DFT results

Within r2SCAN+U, Au3FeO6 (C2/m) is found to have a D_calc of 9.53 g cm⁻³.